DFT results

Calculations on a silicon–niobium defect pair (Si_Hf–Nb_Hf) in monoclinic hafnium oxide in P21/c (charge 0, spin 1/2, about C1 symmetry, nucleus: Nb with 7 O at 2.01 to 2.27 Å, part of the defect and with the most spin) with HSE (remark: transition-metal guests' couplings missed their lab check; much of the isotropic part may be the PAW potential's error; the PAW potential put a test molecule's isotropic part far off; the orbital term is left out, and may be large) yield a principal ⁹³Nb hyperfine value (smallest in size) of -142 MHz, a principal ⁹³Nb hyperfine value (middle in size) of -162 MHz, a principal ⁹³Nb hyperfine value (largest in size) of -467 MHz and a core-polarization part of the isotropic ⁹³Nb hyperfine coupling of -49.0 MHz.